Calculated properties

When Sn4S2SeTe (Pm) is calculated with HSE06@PBE, the theoretical direct band gap is 0.991 eV.

When rock-salt germanium carbide (+3% biaxial strain in the (001) plane) is calculated with LDA, the near-Fermi-level density of states (DOS, window half-width ≈ 0.2 eV) is 0.446 states/eV per atom, the ⟨v_F⟩ is 6.791 10⁵ m/s, the strain energy per atom is 18.52 meV per atom and the average in-plane stress (tensile positive) is 9.221 GPa.

We ran PBE+D2 on ordered Ga0.5Al0.5As (P3m1) and found that its V/N is 22 Å3/atom.

When HfRh3 (Pm-3m) (at 15 GPa) is calculated with PBEsol, the frequency of the lowest Γ-point optical mode (negative values denote imaginary frequencies) is 154.8 1/cm.

When KInS2 (R-3m) is calculated with PBEsol, the ε(0) is 13.

When nitratine (sodium nitrate) (-3% biaxial strain in the (0001) plane) is calculated with r²SCAN, the strain energy per atom is 6.029 meV per atom and the average in-plane stress (tensile positive) is -2.339 GPa.

When lanthanum oxytelluride (I4/mmm) (-1% biaxial strain in the (001) plane) is calculated with HSE06, the theoretical E_gap is 2.9 eV.

We ran r²SCAN on Sc2AsPO8 (I-4m2) (-1.5% biaxial strain in the (001) plane) and found that its hole effective mass m_h* harmonically averaged over directions is 2.655 m_0, its strain energy per atom is 4.871 meV per atom and its average in-plane stress (tensile positive) is -4.386 GPa.

We ran PET-MAD-S 1.6 (machine-learned potential) on HfZrB2 (P4/mmm) (remark: without LO-TO splitting) and found that its maximum zone-center phonon frequency (no LO-TO splitting) is 477 1/cm.

We ran PBEsol on Sn3HfO8 (R-3) and found that its frequency of the lowest Γ-point optical mode (negative values denote imaginary frequencies) is -107.1 1/cm.

When ordered Sn0.125Ge0.125Si0.75 (Cm) (Cm order with 67% unlike pairs) is calculated with PBE, the density is 3.313 g/cm^3, the average distance from each atom to its closest neighbor is 2.416 Å, the lattice constant a is 13.86 Å, the lattice constant b is 7.997 Å, the c-axis length is 9.761 Å and the lattice angle β of the conventional cell is 90.13 degrees.

We ran PBEsol on ordered Hf0.5Zr0.5O2 (Cmmm) (+1.6% uniaxial strain along [001]) and found that its theoretical E_gap is 3.6 eV.

When ordered TiS0.25Te1.75 (Pm) is calculated with rev-vdW-DF2, the formation energy is -0.7 eV atom⁻¹.

We ran PBEsol on MnFe2PtCo8 (Pmm2) and found that its magnetic moment per atom is 1.5 μB/atom.

We ran PBEsol on antiperovskite La3InN (Pm-3m) (-3% biaxial strain in the (001) plane) (remark: without LO-TO splitting) and found that its maximum zone-center phonon frequency (no LO-TO splitting) is 367 1/cm.

We ran HSE06@PBE on monoclinic indium monoselenide (C2/m) (+1.5% biaxial strain in the (010) plane) and found that its theoretical direct band gap is 1.547 eV. In the lab, unstrained InSe (hexagonal layered) shows a smallest direct gap of 1.4 eV.